Computed values

CrPdP (No. 189) by r²SCAN => absorptive part of the interband relative permittivity at 0.5 eV 20, absorptive part of the interband relative permittivity at 0.75 eV 19, absorptive part of the interband relative permittivity at 1 eV 20, absorptive part of the interband relative permittivity at 1.25 eV 21, absorptive part of the interband relative permittivity at 1.5 eV 24, absorptive part of the interband relative permittivity at 2 eV 19